Computed values

DD-RSH-CAM predicts that Cr on Mo's site in 3R-MoS2 (space group R3m) has a shortest Cr–S separation, defect charge 0 of 2.36 angstrom, a Cr displacement from the ideal lattice site, charge state 0 of 0.00 angstrom, a shortest Cr–S separation, defect charge -1 of 2.35 angstrom, a Cr displacement from the ideal lattice site, charge state -1 of 0.11 angstrom, a shortest Cr–S separation, defect charge -2 of 2.35 angstrom and a Cr displacement from the ideal lattice site, charge state -2 of 0.12 angstrom.